Computed values

Ho3CuSiSe7 (No. 173); r2SCAN; conduction-band effective mass: 0.76 m_e
Y-Ag-Ga-Al compound Y4Ag2GaAl (No. 166); r2SCAN; electron occupation of the 4p subshell per gallium atom: 2.7; occupied Ga 4p band centre relative to E_F: -1.71 eV; electron occupation of the 3p subshell per aluminum atom: 2.7; occupied Al 3p band centre relative to E_F: -1.77 eV